Computed values

| formula | space group | theory | formation energy [eV/atom] |
|---|---|---|---|
| ordered PtSi$_{0.5}$Ge$_{1.5}$ | P3m1, trigonal | HSE06 hybrid DFT | -0.10 |